Simulation summary

substrate-free Hf₀.₅Zr₀.₅O₂ film 5 cation layers thick, cut parallel to the (111) plane of the monoclinic P21/c crystal, 3 NH₃ adsorbed on each side of the slab per 49 Å² cell, alternating Hf and Zr cation planes; r²SCAN+rVV10 (remark: not checked against measurements; sensitive to the arrangement of H; the k-mesh can miss a band edge); EA (bulk band edge, mean of both faces) 0.23 eV